Simulation summary

We ran r2SCAN on rhombohedral La$_{3}$BiO$_{6}$ in #148 and found that its density is 6.61 g/cm³, its energy above competing phases is 56 meV/atom and its cohesive energy is 6.17 eV/atom.